Computed values

[RPBE] F diffusion along the Σ3 (110) twist grain boundary in bcc W (remark: the same calculation in r2SCAN missed its lab check): segregation energy from its most stable site in bulk W (negative if bound) = -0.98 eV
[DFT-LDA] polar orthorhombic (Pca21) ZrO2 with Ti on 12.5% of the cation sites, (001) film, -2% biaxial strain, Zr28Ti4O64 SQS cell, homogeneous polarization switching via Pbcm with O crossing the cation planes (remark: not checked against measurements): switching barrier = 87.4 meV per formula unit, energy of the reversed state relative to the start, with the dopants left in place = 0.1 meV per formula unit, spontaneous polarization (half the charge switched along c) = 65.1 μC/cm²
[r²SCAN] cubic OsAl (space group Pm-3m, No. 221), In diffusion by exchange with a vacancy, Os-substitutional, in a pair with V_Os, rich limits at Δμ_i = 0 or zero vacancy formation energy, whichever is reached first, without other compounds (remark: this method missed its lab check; an upper bound; diffusion in real samples may be far faster): activation energy of diffusion with equilibrium vacancies (Os-rich) = 4.27 eV, activation energy of diffusion with equilibrium vacancies (Al-rich) = 3.39 eV
[transition-state theory on HSE06-D3(BJ)//r²SCAN+rVV10] chlorinated α-Al2O3(0001), with 5.1 terminal Cl and 5.1 bridging OH per nm², reaction O-H* + Zr(NMe2)4 → O-Zr(NMe2)3* + HNMe2 (first ligand exchange), 1.37 nm² surface cell (remark: r2SCAN+rVV10 missed its lab check on barriers; a higher saddle may lie on the way; a lower path may exist): log10 of the rate constant of crossing the barrier in s⁻¹ (from an intermediate, 100 °C) = -35.9, log10 of the rate constant of crossing the barrier in s⁻¹ (from an intermediate, 200 °C) = -25.6, log10 of the rate constant of crossing the barrier in s⁻¹ (from an intermediate, 300 °C) = -18.8, log10 of the rate constant of crossing the barrier in s⁻¹ (from an intermediate, 400 °C) = -14.1